Within r²SCAN with semicore states, an O atom (bonded to 1 In and 2 Ga at 1.81 to 2.10 Å) in low-density non-crystalline InGaZnO4 (mass density 5.24 g/cm³) (defect-free, quenched sample 7) (remark: such values missed their lab check; a learned potential made the glass) is found to have an oxygen-17 quadrupolar coupling C_Q of 4.54 MHz.
An O atom (bonded to 3 Ga; 3.09 Å from the defect) at interstitial H (charge +1; as a hydroxyl; nearest metals Ga at 2.5 Å, Ga at 2.6 Å, Ga at 2.6 Å, Ga at 3.2 Å and Ga at 3.3 Å) in Ga2O3 (amorphous) was studied in r²SCAN (remark: such values missed their lab check; a learned potential made the glass), where its oxygen-17 quadrupolar coupling C_Q equals 6.35 MHz and its quadrupolar asymmetry parameter η_Q equals 0.44.